First-principles data

Experimentally, Sr2FeNbO6 (cubic double perovskite, Fm-3m) has a band gap of 2.06 eV. Calculations on Sr2FeNbO6 in P21/c with r2SCAN+rVV10 (remark: not the ground state) yield a calculated widest gap in the density of states around EF of 0.987 eV and a calculated E_gap (HOMO-LUMO) of 0.987 eV. With r2SCAN+SOC, we obtain for the (100) facet of Mg-La-Pd compound Mg2LaPd2 in No. 139 (film thickness 6.2 Å) (remark: doubtful: it includes the strain energy of another functional's geometry) a surface energy σ of 1.0 J/m^2.